Relaxed structures from a DFT study of O on Si's site at the double Shockley stacking fault (6,2) on (0001) in SiC (P63mc); 4H polytype

They can include metastable forms, forms that only their symmetry keeps from distorting, and reference structures, such as a clean host or a free molecule. Many lattices were held, and may come from another functional. Learned potentials proposed many of the starting structures, and made any amorphous part.

A periodic cell with the fault and a point defect at one site (144 C, 1 O and 143 Si atoms), relaxed in r2SCAN:
288
Lattice="9.2277 -5.3276 0 0 10.6552 0 -1.538 0.8879 30.1994" pbc="T T T"
Si 4.615 -2.652 0.004
Si 7.686 -2.652 0.01
Si 3.088 0.014 -0.002
Si 6.162 0.014 0.008
Si 7.709 2.645 0.041
Si 1.556 2.668 -0.001
Si 4.625 2.671 0.007
Si 0.011 5.324 0.005
Si 3.093 5.33 0.008
Si 6.144 5.354 0.041
Si 1.546 7.984 0.009
O 8.969 5.181 0.232
C 9.119 5.266 1.82
C 7.672 -2.668 1.893
C 3.06 -0.008 1.879
C 6.135 -0.007 1.895
C 7.669 2.632 1.912
C 1.523 2.654 1.879
C 4.602 2.657 1.893
C -0.012 5.316 1.893
C 3.061 5.317 1.895
C 6.113 5.326 1.912
C 1.525 7.979 1.893
C 4.597 7.988 1.893
Si 1.497 0.865 2.442
Si 6.133 -1.781 2.524
Si 4.595 0.882 2.522
Si 7.673 0.864 2.533
Si -0.014 3.54 2.517
Si 3.062 3.539 2.522
Si 6.134 3.542 2.531
Si 1.524 6.203 2.524
Si 4.584 6.214 2.533
Si 7.639 6.216 2.517
Si -0.025 8.836 2.517
Si 3.058 8.873 2.517
C 6.135 -1.784 4.416
C 1.499 0.866 4.364
C 4.594 0.879 4.413
C 7.673 0.875 4.422
C -0.017 3.543 4.41
C 3.058 3.539 4.413
C 6.135 3.542 4.42
C 1.522 6.206 4.416
C 4.593 6.208 4.422
C 7.673 6.206 4.408
C -0.017 8.87 4.408
C 3.06 8.87 4.41
Si 7.674 -2.671 5.037
Si 3.049 -0.009 5.02
Si 6.133 -0.01 5.042
Si 1.516 2.646 5.021
Si 4.596 2.654 5.041
Si 7.673 2.653 5.04
Si -0.015 5.317 5.041
Si 3.058 5.316 5.042
Si 6.133 5.319 5.04
Si 1.524 7.982 5.037
Si 4.597 7.985 5.041
Si -0.021 10.644 5.03
C 7.676 -2.672 6.923
C 3.056 -0.005 6.913
C 6.136 -0.007 6.926
C 1.524 2.65 6.913
C 4.6 2.656 6.925
C 7.677 2.656 6.925
C -0.013 5.318 6.926
C 3.062 5.319 6.926
C 6.139 5.321 6.925
C 1.524 7.984 6.923
C 4.599 7.985 6.926
C -0.014 10.647 6.918
Si 4.597 -0.893 7.553
Si 7.676 -0.895 7.557
Si -0.013 1.767 7.553
Si 3.061 1.768 7.553
Si 6.139 1.769 7.558
Si 1.525 4.428 7.553
Si 4.601 4.432 7.558
Si 7.677 4.433 7.556
Si -0.012 7.095 7.557
Si 3.062 7.096 7.557
Si 6.138 7.098 7.557
Si 1.524 9.761 7.553
C 4.602 -0.892 9.447
C 7.679 -0.893 9.449
C -0.01 1.77 9.447
C 3.066 1.77 9.447
C 6.142 1.771 9.45
C 1.528 4.432 9.447
C 4.605 4.435 9.45
C 7.681 4.435 9.448
C -0.009 7.098 9.449
C 3.065 7.098 9.449
C 6.142 7.099 9.449
C 1.528 9.762 9.447
Si 7.681 -2.669 10.075
Si 3.066 -0.004 10.074
Si 6.142 -0.005 10.074
Si 1.529 2.658 10.074
Si 4.604 2.659 10.075
Si 7.681 2.659 10.075
Si -0.009 5.322 10.074
Si 3.066 5.322 10.074
Si 6.143 5.323 10.075
Si 1.529 7.987 10.075
Si 4.604 7.987 10.074
Si -0.009 10.651 10.075
C 7.685 -2.667 11.962
C 3.07 -0.003 11.962
C 6.146 -0.003 11.962
C 1.533 2.66 11.962
C 4.608 2.661 11.962
C 7.684 2.661 11.962
C -0.005 5.324 11.962
C 3.07 5.325 11.962
C 6.147 5.325 11.962
C 1.532 7.989 11.962
C 4.608 7.989 11.962
C -0.005 10.652 11.962
Si 6.147 -1.779 12.59
Si 1.533 0.885 12.59
Si 4.609 0.885 12.59
Si 7.685 0.885 12.59
Si -0.004 3.549 12.59
Si 3.071 3.549 12.59
Si 6.147 3.549 12.59
Si 1.533 6.213 12.59
Si 4.609 6.213 12.59
Si 7.685 6.213 12.59
Si -0.005 8.877 12.59
Si 3.071 8.877 12.59
C 7.689 -4.44 14.478
C 3.075 -1.776 14.478
C 6.151 -1.776 14.478
C 1.537 0.888 14.478
C 4.613 0.887 14.478
C 7.689 0.887 14.478
C -0.001 3.551 14.478
C 3.075 3.551 14.478
C 6.151 3.551 14.478
C 1.537 6.215 14.478
C 4.613 6.215 14.477
C -0.001 8.879 14.478
Si 6.152 -3.552 15.105
Si 1.538 -0.888 15.106
Si 4.614 -0.888 15.106
Si 7.69 -0.888 15.105
Si 0 1.776 15.106
Si 3.076 1.776 15.106
Si 6.152 1.776 15.105
Si 1.538 4.44 15.106
Si 4.614 4.44 15.105
Si 7.69 4.44 15.106
Si 0 7.104 15.106
Si 3.076 7.104 15.105
C 6.156 -3.55 16.993
C 1.542 -0.885 16.993
C 4.618 -0.886 16.993
C 7.694 -0.886 16.993
C 0.004 1.778 16.993
C 3.08 1.778 16.993
C 6.156 1.778 16.993
C 1.542 4.442 16.993
C 4.618 4.442 16.993
C 7.693 4.442 16.993
C 0.004 7.106 16.993
C 3.08 7.106 16.993
Si 4.618 -2.662 17.621
Si 7.694 -2.661 17.621
Si 0.004 0.003 17.621
Si 3.081 0.002 17.621
Si 6.156 0.002 17.621
Si 1.543 2.667 17.621
Si 4.619 2.666 17.621
Si 7.694 2.666 17.621
Si 0.004 5.33 17.621
Si 3.081 5.33 17.621
Si 6.156 5.33 17.621
Si 1.542 7.994 17.621
C 4.622 -2.66 19.509
C 7.698 -2.659 19.509
C 0.008 0.005 19.509
C 3.085 0.004 19.51
C 6.16 0.004 19.509
C 1.547 2.669 19.509
C 4.622 2.669 19.508
C 7.698 2.669 19.509
C 0.008 5.333 19.509
C 3.085 5.333 19.508
C 6.16 5.332 19.509
C 1.546 7.996 19.509
Si 7.698 -4.435 20.136
Si 3.085 -1.772 20.136
Si 6.161 -1.771 20.136
Si 1.547 0.893 20.136
Si 4.624 0.893 20.136
Si 7.698 0.893 20.137
Si 0.009 3.557 20.136
Si 3.086 3.558 20.136
Si 6.16 3.557 20.137
Si 1.548 6.221 20.136
Si 4.623 6.22 20.137
Si 0.008 8.885 20.136
C 7.702 -4.433 22.022
C 3.089 -1.77 22.024
C 6.164 -1.769 22.023
C 1.551 0.895 22.022
C 4.628 0.897 22.023
C 7.701 0.896 22.024
C 0.013 3.559 22.022
C 3.091 3.56 22.022
C 6.165 3.56 22.025
C 1.553 6.224 22.023
C 4.628 6.222 22.025
C 0.012 8.886 22.023
Si 6.165 -3.545 22.657
Si 1.551 -0.881 22.654
Si 4.626 -0.879 22.654
Si 7.702 -0.88 22.654
Si 0.013 1.783 22.653
Si 3.09 1.785 22.653
Si 6.166 1.787 22.66
Si 1.553 4.448 22.653
Si 4.629 4.448 22.659
Si 7.702 4.448 22.657
Si 0.014 7.11 22.654
Si 3.092 7.11 22.66
C 1.554 -0.879 24.546
C 4.628 -0.875 24.545
C 7.705 -0.878 24.546
C 0.016 1.785 24.545
C 3.094 1.788 24.543
C 1.557 4.45 24.543
C 0.018 7.11 24.545
C 6.17 -3.543 24.551
C 6.17 1.793 24.557
C 4.633 4.451 24.555
C 7.706 4.451 24.551
C 3.1 7.111 24.557
Si 7.708 -4.429 25.175
Si 3.093 -1.765 25.174
Si 6.165 -1.764 25.17
Si 1.557 0.9 25.166
Si 4.631 0.901 25.173
Si 7.707 0.898 25.174
Si 0.02 3.563 25.166
Si 3.094 3.563 25.173
Si 6.171 3.572 25.191
Si 1.558 6.224 25.173
Si 4.64 6.223 25.19
Si 0.016 8.885 25.17
C 6.162 -1.765 27.049
C 1.563 0.905 27.045
C 0.027 3.566 27.045
C 0.014 8.883 27.049
C 7.722 -4.421 27.076
C 3.092 -1.764 27.061
C 4.634 0.905 27.058
C 7.708 0.897 27.061
C 3.098 3.565 27.059
C 6.176 3.583 27.092
C 1.562 6.225 27.058
C 4.653 6.222 27.092
Si 4.63 -2.651 27.696
Si 7.714 -2.64 27.686
Si 0.032 0.01 27.686
Si 3.094 0.015 27.687
Si 6.168 0.008 27.69
Si 1.557 2.675 27.682
Si 4.635 2.681 27.695
Si 7.709 2.673 27.696
Si 0.021 5.337 27.687
Si 3.101 5.338 27.695
Si 1.553 8.002 27.69
Si 6.215 5.365 27.754
C 7.696 -2.458 29.514
C 0.183 -0.098 29.513
C 4.618 -2.653 29.589
C 3.102 0.014 29.578
C 6.154 0.019 29.582
C 1.557 2.676 29.574
C 4.629 2.683 29.587
C 7.7 2.663 29.589
C 0.024 5.343 29.578
C 3.1 5.332 29.587
C 1.555 7.984 29.582
C 6.191 5.351 29.726

A periodic cell with the fault and a point defect at one site (144 C, 1 O and 143 Si atoms), relaxed in r2SCAN:
288
Lattice="9.2277 -5.3276 0 0 10.6552 0 -1.538 0.8879 30.1994" pbc="T T T"
Si 4.614 -2.664 0.008
Si 7.691 -2.664 0.009
Si 0 -0.001 0.008
Si 3.076 0 0.008
Si 6.152 0 0.008
Si 1.539 2.664 0.008
Si 4.614 2.664 0.008
Si 7.69 2.663 0.009
Si 0 5.328 0.009
Si 3.076 5.328 0.009
Si 6.152 5.328 0.009
Si 1.538 7.991 0.008
C 4.614 -2.664 1.895
C 7.691 -2.664 1.895
C 0 -0.001 1.895
C 3.077 -0.001 1.894
C 6.152 -0.001 1.894
C 1.538 2.663 1.894
C 4.614 2.664 1.894
C 7.69 2.663 1.895
C 0 5.327 1.895
C 3.077 5.327 1.895
C 6.152 5.327 1.895
C 1.538 7.991 1.894
Si 7.69 -4.44 2.526
Si 3.076 -1.776 2.525
Si 6.152 -1.776 2.525
Si 1.538 0.887 2.525
Si 4.614 0.887 2.525
Si 7.69 0.887 2.526
Si 0.001 3.551 2.526
Si 3.076 3.551 2.525
Si 6.152 3.551 2.525
Si 1.538 6.215 2.526
Si 4.614 6.215 2.525
Si 0.001 8.879 2.525
C 7.69 -4.44 4.418
C 3.076 -1.776 4.418
C 6.152 -1.777 4.418
C 1.538 0.887 4.418
C 4.614 0.887 4.418
C 7.69 0.887 4.418
C 0 3.551 4.418
C 3.076 3.551 4.418
C 6.152 3.551 4.418
C 1.538 6.215 4.418
C 4.614 6.215 4.418
C 0 8.879 4.418
Si 4.614 -2.664 5.041
Si 7.69 -2.664 5.041
Si 0 -0.001 5.041
Si 3.076 -0.001 5.041
Si 6.152 -0.001 5.041
Si 1.538 2.663 5.041
Si 4.614 2.663 5.041
Si 7.69 2.663 5.041
Si 0 5.327 5.041
Si 3.076 5.327 5.041
Si 6.152 5.327 5.041
Si 1.538 7.991 5.041
C 4.614 -2.664 6.927
C 7.689 -2.664 6.927
C 0 -0.001 6.927
C 3.076 0 6.927
C 6.151 -0.001 6.927
C 1.538 2.663 6.927
C 4.613 2.663 6.927
C 7.689 2.663 6.927
C 0 5.327 6.927
C 3.076 5.327 6.927
C 6.151 5.327 6.927
C 1.538 7.991 6.927
Si 6.152 -3.553 7.558
Si 1.538 -0.888 7.557
Si 4.613 -0.889 7.558
Si 7.689 -0.888 7.558
Si 0 1.775 7.558
Si 3.075 1.775 7.558
Si 6.151 1.775 7.558
Si 1.538 4.439 7.558
Si 4.613 4.439 7.558
Si 7.689 4.439 7.558
Si -0.001 7.103 7.558
Si 3.076 7.103 7.558
C 1.537 -0.888 9.449
C -0.001 7.103 9.45
C 3.076 7.103 9.45
C 4.613 -0.889 9.45
C 7.689 -0.889 9.451
C -0.001 1.776 9.451
C 3.075 1.776 9.451
C 6.15 1.775 9.45
C 1.537 4.44 9.451
C 4.613 4.439 9.451
C 7.689 4.439 9.45
C 6.152 7.102 9.45
Si 7.689 -2.665 10.075
Si -0.001 0 10.074
Si 3.075 0 10.073
Si 6.151 -0.001 10.075
Si 1.537 2.664 10.075
Si 4.613 2.663 10.075
Si 7.688 2.662 10.074
Si -0.001 5.327 10.075
Si 3.076 5.327 10.075
Si 6.151 5.327 10.075
Si 1.537 7.991 10.072
Si 4.614 7.99 10.074
C 7.689 -2.664 11.962
C 3.076 -0.001 11.96
C 6.151 -0.001 11.962
C 1.537 2.664 11.962
C 4.613 2.663 11.963
C 7.687 2.662 11.96
C -0.001 5.327 11.962
C 3.076 5.327 11.962
C 6.151 5.326 11.962
C 1.537 7.991 11.958
C 4.615 7.989 11.96
C -0.001 10.655 11.96
Si 6.151 -1.777 12.589
Si 1.537 0.888 12.584
Si 4.613 0.887 12.588
Si 7.688 0.887 12.589
Si -0.001 3.552 12.589
Si 3.076 3.552 12.589
Si 6.151 3.55 12.589
Si 1.537 6.216 12.586
Si 4.614 6.214 12.589
Si 7.689 6.215 12.588
Si -0.002 8.877 12.583
Si 3.077 8.877 12.582
C 7.69 -4.44 14.476
C 6.151 -1.777 14.478
C 1.537 0.887 14.47
C 4.613 0.888 14.476
C 7.688 0.887 14.477
C -0.001 3.553 14.476
C 3.076 3.553 14.477
C 6.152 3.551 14.478
C 1.538 6.219 14.472
C 4.615 6.214 14.477
C -0.003 8.876 14.467
C 3.078 8.876 14.467
Si 6.152 -3.553 15.105
Si 4.612 -0.889 15.099
Si 7.687 -0.888 15.107
Si 0.001 1.776 15.099
Si 3.074 1.776 15.099
Si 6.151 1.775 15.105
Si 1.537 4.444 15.098
Si 4.615 4.439 15.107
Si 7.691 4.439 15.099
Si -0.002 7.102 15.1
Si 3.077 7.102 15.1
Si 1.538 9.76 15.08
C 6.154 -3.552 16.995
C 4.607 -0.889 16.991
C 7.684 -0.889 16.997
C 0.003 1.774 16.986
C 3.072 1.774 16.986
C 6.15 1.776 16.994
C 4.619 4.439 16.997
C 7.697 4.439 16.991
C 1.538 4.45 16.981
C -0.003 7.101 16.988
C 3.079 7.101 16.988
C 1.538 9.75 16.956
Si 7.694 -2.666 17.622
Si 0.024 -0.007 17.582
Si 3.051 -0.007 17.582
Si 6.14 0 17.622
Si 1.538 2.665 17.61
Si 4.61 2.662 17.621
Si 7.691 2.663 17.618
Si -0.004 5.325 17.621
Si 3.079 5.326 17.621
Si 6.164 5.328 17.622
Si 1.538 7.98 17.611
Si 4.613 7.991 17.618
C 1.538 2.86 19.441
C 4.613 -2.658 19.506
C 7.697 -2.663 19.51
C 0.124 -0.047 19.468
C 2.953 -0.047 19.467
C 6.097 0.002 19.51
C 4.607 2.665 19.51
C 7.691 2.67 19.506
C -0.021 5.336 19.51
C 3.097 5.336 19.51
C 6.207 5.33 19.51
C 1.538 7.958 19.501
O 1.538 0.584 19.899
Si 7.775 -4.428 20.146
Si 6.146 -1.776 20.139
Si 4.529 0.899 20.146
Si 7.662 0.893 20.139
Si 6.158 3.552 20.139
Si 1.538 6.196 20.137
Si 4.642 6.22 20.139
Si 0.025 8.847 20.141
Si 3.052 8.846 20.141
Si -0.007 3.554 20.15
Si 3.083 3.553 20.151
C 7.706 -4.439 22.024
C 6.15 -1.774 22.023
C 4.598 0.888 22.023
C 7.682 0.889 22.022
C -0.005 3.558 22.031
C 3.081 3.558 22.031
C 6.154 3.554 22.023
C 1.538 6.21 22.023
C 4.623 6.217 22.022
C 0.005 8.873 22.021
C 3.072 8.874 22.021
C 1.538 0.892 22.24
Si 6.159 -3.551 22.652
Si 4.607 -0.889 22.655
Si 7.686 -0.885 22.659
Si 0.001 1.786 22.664
Si 3.075 1.786 22.664
Si 6.145 1.776 22.652
Si 1.538 4.438 22.66
Si 4.618 4.443 22.659
Si 7.697 4.438 22.655
Si -0.001 7.099 22.655
Si 3.078 7.099 22.655
Si 1.538 9.763 22.661
C 6.153 -3.551 24.546
C 4.611 -0.887 24.548
C 7.687 -0.885 24.55
C 6.151 1.776 24.545
C 4.617 4.443 24.55
C 7.692 4.44 24.548
C -0.001 7.101 24.547
C 3.078 7.101 24.547
C -0.01 1.786 24.567
C 3.086 1.786 24.567
C 1.538 4.439 24.553
C 1.538 9.754 24.563
Si 7.688 -4.438 25.177
Si 6.151 -1.775 25.172
Si 1.538 0.889 25.165
Si 4.615 0.89 25.177
Si 7.688 0.889 25.173
Si -0.003 3.556 25.18
Si 3.079 3.556 25.18
Si 6.153 3.552 25.172
Si 1.538 6.215 25.173
Si 4.616 6.217 25.173
Si 0 8.876 25.177
Si 3.076 8.876 25.177
C 3.078 -1.777 27.063
C 6.152 -1.776 27.059
C 1.538 0.888 27.058
C 4.616 0.887 27.063
C 7.689 0.889 27.06
C 0 3.555 27.065
C 3.076 3.555 27.065
C 6.152 3.551 27.059
C 1.538 6.217 27.06
C 4.615 6.216 27.06
C 7.688 6.214 27.063
C -0.002 8.878 27.063
Si 4.615 -2.664 27.693
Si 7.69 -2.664 27.692
Si 0.001 0 27.691
Si 3.075 0 27.691
Si 6.153 -0.001 27.692
Si 1.538 2.663 27.691
Si 4.614 2.664 27.692
Si 7.689 2.664 27.693
Si 0 5.33 27.693
Si 3.076 5.33 27.693
Si 6.151 5.327 27.692
Si 1.538 7.992 27.692
C 4.615 -2.664 29.585
C 7.69 -2.664 29.584
C 0 0 29.584
C 3.076 0 29.584
C 6.153 -0.001 29.584
C 1.538 2.664 29.584
C 4.614 2.664 29.584
C 7.689 2.663 29.585
C 0 5.329 29.585
C 3.076 5.329 29.585
C 6.152 5.327 29.584
C 1.538 7.992 29.584

A periodic cell with the fault and a point defect at one site (144 C, 1 O and 143 Si atoms), relaxed in r2SCAN:
288
Lattice="9.2277 -5.3276 0 0 10.6552 0 -1.538 0.8879 30.1994" pbc="T T T"
Si 9.204 -5.311 0.002
Si 7.671 -2.652 0.008
Si 4.59 -2.649 0.02
Si 6.128 0.014 0.02
Si 9.208 0.013 0.008
Si 1.513 2.677 0.002
Si 4.597 2.674 0.015
Si 7.67 2.675 0.008
Si 3.057 5.339 0.008
Si 6.132 5.339 0.008
Si 1.522 8.002 0.015
Si 3.008 0.04 0.073
C 1.531 2.867 1.827
C 9.049 5.234 1.827
C 7.671 -2.653 1.892
C 4.6 -2.649 1.904
C 6.132 0.005 1.904
C 4.611 2.67 1.901
C 7.672 2.656 1.893
C -0.02 5.342 1.893
C 3.074 5.348 1.893
C 6.13 5.339 1.893
C 1.532 7.992 1.9
C 3.046 0.018 2.032
Si 7.683 -4.423 2.522
Si 6.142 -1.77 2.531
Si 7.677 0.89 2.528
Si -0.018 3.551 2.522
Si 3.082 3.563 2.521
Si 6.15 3.561 2.524
Si 1.53 6.213 2.524
Si 4.606 6.227 2.528
Si -0.006 8.87 2.521
Si 4.622 0.911 2.565
Si 3.061 8.862 2.565
O 1.807 0.734 2.738
C 1.644 0.827 4.349
C 7.712 -4.444 4.409
C 6.166 -1.783 4.424
C 4.651 0.886 4.443
C 7.708 0.877 4.42
C 0.016 3.536 4.409
C 6.17 3.546 4.418
C 3.104 3.552 4.408
C 1.552 6.203 4.418
C 4.633 6.206 4.42
C 3.097 8.849 4.443
C 0.014 8.856 4.408
Si 7.708 -2.674 5.04
Si 1.574 2.647 4.977
Si 4.635 2.663 5.049
Si 7.705 2.652 5.04
Si 0.018 5.313 5.038
Si 3.094 5.321 5.04
Si 6.174 5.32 5.038
Si 1.55 7.974 5.049
Si 0.033 10.633 4.977
Si 3.141 -0.037 5.059
Si 6.181 -0.01 5.053
Si 4.637 7.972 5.053
C 7.708 -2.674 6.925
C 0.036 -0.005 6.886
C 3.101 -0.014 6.934
C 6.173 -0.01 6.936
C 1.561 2.636 6.887
C 4.634 2.658 6.931
C 7.709 2.653 6.925
C 0.018 5.313 6.924
C 3.095 5.317 6.925
C 6.173 5.32 6.924
C 1.553 7.978 6.931
C 4.634 7.979 6.936
Si 0.023 1.763 7.538
Si 1.557 4.42 7.541
Si 7.717 4.433 7.541
Si 6.173 -3.563 7.561
Si 1.557 -0.899 7.552
Si 4.638 -0.902 7.568
Si 7.71 -0.9 7.561
Si 3.096 1.765 7.552
Si 6.171 1.768 7.561
Si 4.634 4.432 7.559
Si 0.017 7.09 7.559
Si 3.093 7.092 7.561
C 1.552 -0.896 9.446
C 0.018 1.766 9.438
C 3.091 1.768 9.445
C 1.554 4.425 9.439
C 7.71 4.434 9.439
C 6.168 -3.56 9.452
C 4.63 -0.897 9.456
C 7.705 -0.897 9.452
C 6.167 1.769 9.452
C 4.631 4.433 9.45
C 0.015 7.093 9.45
C 3.09 7.094 9.452
Si 4.629 -2.673 10.078
Si 7.707 -2.673 10.073
Si 0.016 -0.007 10.071
Si 3.09 -0.008 10.074
Si 6.168 -0.007 10.078
Si 1.552 2.654 10.071
Si 4.628 2.657 10.075
Si 7.706 2.658 10.073
Si 0.016 5.317 10.073
Si 3.09 5.317 10.073
Si 6.17 5.32 10.073
Si 1.552 7.983 10.075
C 4.625 -2.67 11.964
C 7.702 -2.67 11.961
C 0.011 -0.005 11.96
C 3.086 -0.005 11.961
C 6.163 -0.006 11.964
C 1.548 2.658 11.959
C 4.624 2.658 11.962
C 7.701 2.66 11.96
C 0.012 5.321 11.961
C 3.086 5.321 11.961
C 6.164 5.321 11.961
C 1.548 7.986 11.962
Si 7.7 -4.445 12.589
Si 3.086 -1.781 12.59
Si 6.163 -1.782 12.59
Si 1.548 0.883 12.589
Si 4.624 0.883 12.59
Si 7.701 0.883 12.589
Si 0.011 3.546 12.589
Si 3.085 3.546 12.589
Si 6.162 3.546 12.589
Si 1.548 6.21 12.589
Si 4.624 6.209 12.589
Si 0.01 8.875 12.589
C 7.696 -4.442 14.477
C 3.082 -1.778 14.478
C 6.158 -1.779 14.478
C 1.544 0.885 14.477
C 4.62 0.885 14.478
C 7.696 0.886 14.477
C 0.006 3.549 14.477
C 3.081 3.549 14.477
C 6.158 3.549 14.477
C 1.544 6.213 14.477
C 4.62 6.212 14.477
C 0.006 8.877 14.477
Si 6.157 -3.554 15.105
Si 1.543 -0.89 15.105
Si 4.619 -0.89 15.105
Si 7.695 -0.89 15.105
Si 0.005 1.774 15.105
Si 3.081 1.774 15.105
Si 6.157 1.774 15.105
Si 1.543 4.438 15.105
Si 4.619 4.437 15.105
Si 7.695 4.437 15.105
Si 0.005 7.102 15.105
Si 3.081 7.101 15.105
C 6.153 -3.552 16.993
C 1.539 -0.888 16.993
C 4.615 -0.888 16.993
C 7.691 -0.888 16.993
C 0.001 1.776 16.993
C 3.077 1.776 16.993
C 6.153 1.776 16.993
C 1.539 4.44 16.993
C 4.615 4.44 16.993
C 7.691 4.44 16.993
C 0.001 7.104 16.993
C 3.077 7.104 16.993
Si 4.614 -2.663 17.621
Si 7.69 -2.663 17.62
Si 0 0.001 17.621
Si 3.076 0.001 17.62
Si 6.152 0.001 17.621
Si 1.538 2.664 17.621
Si 4.614 2.664 17.621
Si 7.69 2.664 17.621
Si 0 5.328 17.621
Si 3.076 5.328 17.621
Si 6.152 5.328 17.621
Si 1.538 7.992 17.621
C 4.61 -2.661 19.509
C 7.686 -2.661 19.509
C -0.004 0.003 19.509
C 3.072 0.003 19.508
C 6.148 0.003 19.509
C 1.534 2.667 19.509
C 4.61 2.667 19.509
C 7.686 2.667 19.509
C -0.004 5.331 19.509
C 3.072 5.331 19.509
C 6.148 5.331 19.509
C 1.534 7.995 19.508
Si 7.685 -4.436 20.136
Si 3.071 -1.772 20.136
Si 6.147 -1.772 20.136
Si 1.533 0.891 20.136
Si 4.609 0.891 20.136
Si 7.685 0.892 20.136
Si -0.005 3.555 20.136
Si 3.071 3.555 20.136
Si 6.147 3.555 20.136
Si 1.533 6.219 20.136
Si 4.609 6.219 20.136
Si -0.004 8.883 20.136
C 7.681 -4.434 22.023
C 3.067 -1.769 22.023
C 6.143 -1.77 22.023
C 1.529 0.894 22.023
C 4.604 0.894 22.023
C 7.681 0.894 22.023
C -0.009 3.558 22.023
C 3.067 3.557 22.023
C 6.143 3.557 22.023
C 1.529 6.222 22.023
C 4.605 6.222 22.024
C -0.008 8.886 22.023
Si 6.142 -3.545 22.655
Si 1.529 -0.881 22.656
Si 4.604 -0.881 22.656
Si 7.68 -0.882 22.655
Si -0.009 1.782 22.656
Si 3.066 1.782 22.656
Si 6.141 1.781 22.656
Si 1.529 4.446 22.655
Si 4.604 4.446 22.656
Si 7.68 4.446 22.655
Si -0.01 7.11 22.656
Si 3.066 7.112 22.656
C 6.138 -3.543 24.548
C 4.599 -0.879 24.549
C 7.676 -0.879 24.548
C -0.013 1.784 24.548
C 6.135 1.783 24.549
C 1.525 4.449 24.548
C 4.599 4.448 24.549
C 7.676 4.448 24.548
C -0.015 7.113 24.549
C 3.062 7.116 24.549
C 1.524 -0.878 24.55
C 3.061 1.784 24.55
Si 7.676 -4.431 25.174
Si 3.061 -1.763 25.179
Si 6.137 -1.767 25.173
Si 1.523 0.897 25.177
Si 4.596 0.895 25.179
Si 7.673 0.897 25.172
Si -0.013 3.561 25.173
Si 3.06 3.561 25.176
Si 6.136 3.56 25.172
Si 1.524 6.226 25.172
Si 4.598 6.226 25.172
Si -0.015 8.89 25.175
C 7.672 -4.43 27.06
C 3.057 -1.758 27.07
C 6.133 -1.764 27.059
C 1.517 0.901 27.065
C 4.589 0.896 27.07
C 7.668 0.9 27.057
C -0.017 3.563 27.06
C 3.056 3.561 27.064
C 6.133 3.56 27.057
C 1.522 6.229 27.057
C 4.593 6.229 27.057
C -0.017 8.892 27.063
Si 4.594 -2.651 27.694
Si 7.67 -2.652 27.689
Si -0.018 0.014 27.699
Si 3.045 0.018 27.715
Si 6.131 0.011 27.694
Si 1.518 2.673 27.7
Si 4.595 2.674 27.695
Si 7.672 2.676 27.692
Si -0.019 5.343 27.684
Si 3.057 5.338 27.692
Si 6.129 5.337 27.684
Si 1.52 8.003 27.695
C 7.668 -2.651 29.577
C 4.591 -2.648 29.586
C -0.024 0.014 29.597
C 3.028 0.028 29.631
C 6.127 0.013 29.586
C 1.514 2.678 29.597
C 4.594 2.673 29.586
C 7.672 2.678 29.584
C 3.055 5.337 29.585
C 6.121 5.335 29.569
C -0.021 5.351 29.569
C 1.52 8.005 29.586
